Calculated properties

- TiHf3Se8, neutral hafnium vacancy (site 2 of 2) in a sheet, 36-atom cell, from the pure elements: MACE-MPA-0 (machine-learned potential) formation enthalpy 6.31 eV
- tetragonal CuNi6Al in P4/mmm, #123: r2SCAN meta-GGA mean density of states in a window of roughly ±0.4 eV centred on EF 0.848 states/eV per atom, spin polarization near EF -55.62 %, highest spin moment of any atom 0.605 μ_B
- SnHg3Se4 in I-42m: WC enthalpy of formation -0.23 eV/atom
- hexagonal Al2GaAs3 in P63mc, #186: GW (G0W0 from r2SCAN) computed lowest direct bandgap 2.099 eV
- NbCrGaC in P63mc, (11-20) surface, 7.5 Å film: DFT (PBEsol) mean distance to the closest neighbouring atom 2.115 Å, film thickness measured between the outermost atomic centers 6.054 Å, minimum atomic pair distance r_min 1.867 Å
- monoclinic Mo4Zn3MgO16 in C2, #5: DFT (PBEsol) enthalpy of formation -2.01 eV/atom
- monoclinic Al2Ca3Ge4 in C2/m, #12, (110) surface plane, 3.8 Å film: PET-OMAD-S (machine-learned potential) specific surface energy 0.87 J/m^2
- monoclinic WV9 in P21/m, #11, (010) surface plane, 8.4 Å film: r2SCAN meta-GGA specific surface energy 2.72 J/m^2
- NaLiTa2S4 in P-3m1, (10-10) surface, 11.6 Å film: r2SCAN meta-GGA mean distance to the closest neighbouring atom 2.495 Å, film thickness measured between the outermost atomic centers 10.77 Å, minimum atomic pair distance r_min 2.379 Å
- monoclinic Ge5Si4C in Cm, #8, neutral silicon vacancy (site 3 of 4), 30-atom cell: GFN1-xTB (tight binding) mean density of states in a window of roughly ±0.4 eV centred on EF 0.401 states/eV per atom
- tetragonal Al5AgCo4 in P4/mmm, #123, (110) surface plane, 6.0 Å film: r2SCAN meta-GGA mean density of states in a window of roughly ±0.2 eV centred on EF 0.709 states/eV per atom
- Ti2N2O in Cmc21: DFT (PBEsol) average high-frequency dielectric constant 6.009, n_avg (long-wavelength limit, mean over directions) 2.451
- RuIrCo3, (010) film, about 7 Å thick (on the ordered crystal's own axes), with Rh for the outermost Co: DFT-LDA (remark: doubtful) work function φ 5.27 eV
- orthorhombic Ti3S in Cmcm, #63, phosphorus replacing sulfur, 1 in 6: DFT (PBEsol) substitutional energy 0.16 eV
- SrSbAsO6 in P312, (11-20) surface, 7.7 Å film: HSEsol computed lowest direct bandgap 4.021 eV
- CsBeCl3 in C2/m, (110) surface, 20.9 Å film: HSE12 ionisation energy 7.68 eV
- hexagonal Pt3V in P63/mmc, #194, (0001) surface plane, 4.5 Å film: HSE06 hybrid DFT magnetic moment 0.52 μB/atom
- hexagonal Ni6MgAs3P in P-6m2, #187: r2SCAN-L mean density of states in a window of roughly ±0.4 eV centred on EF 0.574 states/eV per atom
- rhombohedral GST124 in R3m, #160, titanium replacing antimony (site 1 of 2), 1 in 8: rVV10 substitutional energy -0.87 eV
- orthorhombic PdLa3 in Cmcm, #63, (110) surface plane, 3.7 Å film: HSE12 (remark: doubtful: it includes the strain energy of another functional's geometry) specific surface energy 0.85 J/m^2
- tetragonal Au7Mn in I4/mmm, #139, neutral gold vacancy (site 2 of 3), 32-atom cell, Au-rich: PET-OMat-S (machine-learned potential) formation enthalpy 0.51 eV
- tetragonal CoBa2N2 in I4/mmm, #139: PBEsol+SOC magnetic moment 0.20 μB/atom
- Y2Pd6Si in R-3m: PET-MAD-S 1.6 (machine-learned potential) mean atomic volume 17.5 Å³/atom
- Y3CuZn2 in P4/mmm: r2SCAN meta-GGA volumetric mass density 5.798 g/cc, mean distance to the closest neighbouring atom 3.040 Å, average distance d_avg from Zn to the 8 nearest atoms 3.077 Å
- orthorhombic RbKAsOF5 in Imm2, #44: DFT (PBEsol) computed band gap Eg 3.24 eV
- rhombohedral ScY3O in R-3m, #166, carbon replacing oxygen, 1 in 7: DFT (PBEsol) substitutional energy 5.52 eV
- monoclinic Ga2Ni4La2Ca in C2/m, #12, (010) surface plane, 6.2 Å film: DFT (PBEsol) specific surface energy 1.32 J/m^2
- rhombohedral Bi2AsS in R-3m, #166: PET-OMat-S (machine-learned potential) elastic stiffness coefficient c44 29.38 GPa, Voigt-Reuss-Hill Poisson ratio ν_VRH 0.381, vL (polycrystal) 3.107 km/s, transverse acoustic velocity vT in polycrystalline form 1.363 km/s, Debye temperature derived from elastic moduli 153.0 K
- La2ScZn in P4mm, (110) surface, 10.0 Å film: rMS-RPBEl (remark: doubtful: it includes the strain energy of another functional's geometry) specific surface energy 0.79 J/m^2
- monoclinic AlZnCu4 in C2/m, #12, (010) surface plane, 7.0 Å film: HSE06 hybrid DFT work function φ 4.28 eV
- rhombohedral Zn2CdS2Se in R3m, #160, neutral selenium vacancy, 24-atom cell, from the pure elements: r2SCAN meta-GGA formation enthalpy 1.88 eV
- rhombohedral Ti4Zr3N7 in R-3m, #166, carbon replacing nitrogen (site 4 of 4), 14.3% C: HSE03 mean density of states in a window of roughly ±0.4 eV centred on EF 0.307 states/eV per atom